Calculated properties

Formula, System, Theory, Remark, "Segregation energy at the most stable site, relative to a substitutional site in bulk Ru (negative = favorable segregation) [eV]"
Ag at the Σ7 (21-30)[0001] symmetric tilt grain boundary in hcp Ru, one solute atom per 0.61 nm², r²SCAN, this method missed its lab check, -1.53